Simulation summary

ωB97M-V//ωB97X-D3(BJ) gives the gas-phase dissociation GeMe2I → GeMe2 + I (remark: not checked against measurements; a structure keeps a stray imaginary mode) a bond strength (BDE, 0 K) of 1.78 eV.